Computed values

## CsCl-type InRh, Ti-on-Rh substitution (Ti_{Rh}), 1 in 16
r2SCAN results
remark: doubtful
substitution energy E_sub: 1.07 eV

## GaMn2Mo (space group #123), W-on-Mo substitution (W_{Mo}), 25% W
LDA results
density of states within about 0.4 eV of the Fermi energy: 1.113 states/eV per atom
maximum local spin moment: 0.001 μ_B